Computed values

## ordered Mg₀.₄Hg₀.₂Zn₀.₄O (R3m, rhombohedral)
PW91 results
ΔE_f: -1.7 eV atom⁻¹

## bismuth aluminum oxide (BiAlO₃) (R32, rhombohedral)
r2SCAN results
directionally averaged hole effective mass (harmonic mean): 0.933 m_0

## Cs₂CdS₂O₆ (R-3m, rhombohedral)
MACE-MPA-0+D3(BJ) (machine-learned potential) results
cell volume per atom: 18 Å³ per atom

## Ta-Co-Ni compound Ta₄Co₇Ni (C2/m, monoclinic)
revPBE results
remark: doubtful
ΔE_f: -0.2 eV atom⁻¹

## indium sulfide (InS) (P6₃/mmc, hexagonal), started as NiAs type
PBE+D3(BJ) results
density of states N(E) averaged over approximately E_F ± 0.2 eV: 0.319 states/eV per atom
mean Fermi velocity ⟨v_F⟩: 7.339 10⁵ m/s
energy relative to the P63/mmc phase: 115.7 meV/atom

## luzonite Al₀.₂₅Ga₀.₇₅As
HSE06@PBE results
theoretical band-gap energy: 1.5 eV
experiment: Al0.25Ga0.75As (alloy, F-43m): band gap = 1.81 eV (film, 300 K, direct, reflectivity)

## PbZrO3 (Amm2), +1.5% biaxial strain in the (100) plane
RPBE results
total energy per atom referenced to zero strain: 2.666 meV/atom
average in-plane stress (σ_xx + σ_yy)/2 (tensile > 0): 2.087 GPa

## ordered Rb₀.₅Li₀.₅Se (P6₃/mmc, hexagonal)
PBE+D4 results
directionally averaged hole effective mass (harmonic mean): 0.907 m_0

## SnSSe, 2D form, -1.6% biaxial strain in its plane
PBE results
directionally averaged hole effective mass (harmonic mean): 0.347 m_0
total energy per atom referenced to zero strain: 5.445 meV/atom
average in-plane stress (tensile positive): -1.355 N/m

## Sr2TaSnO6 (P4/mmm)
MACE-MPA-0 (machine-learned potential) results
cell volume per atom: 14 Å³ per atom

## MgPb₄S₃Se₂ (Cm, monoclinic), +4.5% shear strain between [001] and [010]
r2SCAN results
CBM effective mass: 0.23 m_0

## tungsten arsenide (WAs) (P6₃mc, hexagonal)
PET-OMat-S (machine-learned potential) results
ΔE_f: 0.4 eV atom⁻¹

## SrHfO3 (Imma), +1% uniaxial strain along [100]
PBEsol results
cell volume per atom: 14 Å³ per atom

## iron silicide (Fe₃Si) (Pm-3n, cubic)
revPBE results
theoretical band-gap energy: 0.0 eV
experiment: Fe3Si (Fm-3m): band gap = 0 eV (metallic, no gap)

## lithium carbide (LiC) (Immm, orthorhombic), -1.5% biaxial strain in the (100) plane
PBEsol results
CBM effective mass: 0.56 m_0

## tantalum niobium oxide (TaNbO₅) (P2/m, monoclinic), +1% biaxial strain in the (100) plane
LDA results
theoretical band-gap energy: 1.5 eV

## 3C-GeC, +1% biaxial strain in the (001) plane
revPBE+D3(BJ) results
total energy per atom referenced to zero strain: 2.638 meV/atom
average in-plane stress (σ_xx + σ_yy)/2 (tensile > 0): 3.517 GPa

## CoAg (P4/nmm)
PBE results
remark: without LO-TO splitting
highest phonon wavenumber at q = 0 (without LO–TO splitting): 255 cm-1

## ordered Sn₀.₅Ge₀.₅O₂ (Cmmm, orthorhombic), +0.75% uniaxial strain along [010]
PET-MAD-S 1.6 (machine-learned potential) results
remark: without LO-TO splitting
highest phonon wavenumber at q = 0 (without LO–TO splitting): 794 cm-1

## rock salt LiBr, at 20 GPa
RPBE results
theoretical band-gap energy: 5.9 eV
experiment: LiBr (NaCl structure, Fm-3m) at ambient pressure: band gap = 7.95 eV

## YAlN2 (P3m1)
PBEsol results
G_Hill: 42.57 GPa
Young's modulus (Voigt–Reuss–Hill average): 115.8 GPa
stiffness matrix element C11: 200.0 GPa
stiffness matrix element C12: 92.69 GPa
stiffness matrix element C13: 113.8 GPa

## Cs₂AgSbBr₆ (Fm-3m, cubic), on the lattice of Cs2AgSbCl6
PBEsol results
theoretical minimum direct band gap: 1.806 eV

## tetragonal PbTiO3 (P4mm), +3.6% biaxial strain in the (100) plane
PBEsol results
remark: without LO-TO splitting
highest phonon wavenumber at q = 0 (without LO–TO splitting): 704 cm-1
experiment: unstrained PbTiO3 (tetragonal, P4mm): highest zone-centre phonon = 794 cm⁻¹ (single crystal, A1(LO3) mode, Raman)

## Cd₇S₅Se₂ (I-4m2, tetragonal)
Stillinger-Weber (force field) results
remark: without LO-TO splitting
highest phonon wavenumber at q = 0 (without LO–TO splitting): 380 cm-1